| Compound | Symmetry | System | Functional | Remark | Result | expt. |
|---|---|---|---|---|---|---|
| ordered ZnS0.8Te0.2 | I-4 | - | hybrid DFT (HSE06) | - | length of lattice vector a 8.796 Å; cell length c 5.569 Å; theoretical density 4.491 g/cm³; average nearest-neighbor distance 2.381 Å | - |
| Al2Au2Mg2Sr | R-3m | - | DFT (r2SCAN) | - | length of lattice vector a 4.455 Å; cell length c 27.45 Å; theoretical density 6.168 g/cm³; average nearest-neighbor distance 2.791 Å | - |
| Sc5SiTe4 | I4/m | - | DFT (r2SCAN) | - | length of lattice vector a 9.246 Å; cell length c 5.774 Å; theoretical density 5.136 g/cm³; average nearest-neighbor distance 2.754 Å; shortest bond length from Sc to its first coordination sphere 2.604 Å; longest Sc–X distance (X = first-shell neighbor) 3.169 Å | - |
| La4Ni2PdPt | Pmm2 | - | DFT (r2SCAN) | - | length of lattice vector a 3.945 Å; lattice constant b 4.467 Å; cell length c 10.98 Å; theoretical density 8.360 g/cm³; average nearest-neighbor distance 2.956 Å | - |
| Rb4CuAgP2 | C2/m | C2/m order with 100% unlike pairs | hybrid DFT (HSE06) | - | length of lattice vector a 7.740 Å; lattice constant b 10.40 Å; cell length c 6.145 Å; theoretical density 3.863 g/cm³; average nearest-neighbor distance 2.907 Å | - |
| B2F8Pd | C2/m | - | rev-vdW-DF2 | doubtful | length of lattice vector a 10.16 Å; lattice constant b 6.086 Å | - |
| TiNb3Co7Cu | R3m | - | DFT (r2SCAN) | - | length of lattice vector a 4.735 Å; cell length c 23.01 Å; theoretical density 8.949 g/cm³; average nearest-neighbor distance 2.446 Å; shortest bond length from Ti to its first coordination sphere 2.630 Å; longest Ti–X distance (X = first-shell neighbor) 2.887 Å | - |
| stannite CZSiS | I-42m | (110) in-plane biaxial strain of -1.6% | DFT (r2SCAN) | - | length of lattice vector a 5.216 Å; cell length c 10.32 Å; theoretical density 4.129 g/cm³; average nearest-neighbor distance 2.194 Å; shortest bond length from Zn to its first coordination sphere 2.327 Å; longest Zn–X distance (X = first-shell neighbor) 2.356 Å | unstrained Cu2ZnSiS4 (β, orthorhombic): density = 3.981 g/cm³ (180 K, X-ray density) |